At the HSE level, vacant O site near the boundary between non-crystalline La2O3 and non-crystalline SiO2 (2.4 Å into the amorphous La2O3 from interface 1, at a site bonded to 3 La) (remark: one site in one model; the glass itself may hold the carrier; a lower electronic state wasn't relaxed; not converged with the cell's size; a broken-symmetry spin state; this method missed its lab check) shows a trap energy E_T − E_V for the -1/-2 transition, with respect to the a-La2O3 valence band of 4.66 eV, an energy from the -1/-2 transition level up to the amorphous La2O3 CBM of 0.06 eV, a trap energy E_T − E_V for the -1/-2 transition, with respect to the a-SiO2 valence band of 6.75 eV and an energy from the -1/-2 transition level up to the amorphous SiO2 CBM of 0.72 eV. According to HISS, vacant O site near the boundary between non-crystalline La2O3 and non-crystalline HfO2 (5.8 Å into the amorphous La2O3 from interface 2, at a site bonded to 4 La) (remark: one site in one model; includes a wider rearrangement of the stack; not converged with the cell's size; a lower structure may be missing; the same calculation in HSE06 missed its lab check) has a trap energy E_T − E_V for the +2/+1 transition, with respect to the a-La2O3 valence band of 3.79 eV.